Simulation summary

(101) face of α-cristobalite (SiO2) bearing 4.9 single silanols (≡Si–OH) per square nanometre, reaction O-W(NtBu)2(NMe2)* + H2S → O-W(NtBu)2(SH)* + HNMe2 (co-reactant's ligand exchange; following O-H* + W(NtBu)2(NMe2)2 → O-W(NtBu)2(NMe2)* + HNMe2; the grafted W is bonded to one O of the surface), lateral cell size 1.63 nm² / rev-vdW-DF2//r²SCAN+rVV10 (remark: not checked against measurements) / pre-reaction adsorption energy (negative = energetically favorable) -0.49 eV / E(separated products) − E(separated reactants) -0.02 eV / reaction energy from isolated reactants to adsorbed products (before desorption) -0.73 eV / ΔE_des (gaseous product) 0.71 eV